CuAl2 [#140], one Cl atom captured by the Cu monovacancy
functional: r2SCAN+rVV10 on rescaled r2SCAN geometries
remark: not checked against measurements
log10 of the vacancy-to-host-atom ratio at which half of the chlorine is trapped at 100 °C: -11.3
log10 of the vacancy-to-host-atom ratio at which half of the chlorine is trapped at 400 °C: -6.9
log10 of the vacancy-to-host-atom ratio at which half of the chlorine is trapped at 800 °C: -4.9

Al3Sc [Pm-3m], Cl trapped at a vacancy of Sc
functional: PBEsol on rescaled r2SCAN geometries
remark: not checked against measurements
log10 of the vacancy-to-host-atom ratio at which half of the chlorine is trapped at 100 °C: -39.1
log10 of the vacancy-to-host-atom ratio at which half of the chlorine is trapped at 400 °C: -21.5
log10 of the vacancy-to-host-atom ratio at which half of the chlorine is trapped at 800 °C: -13.3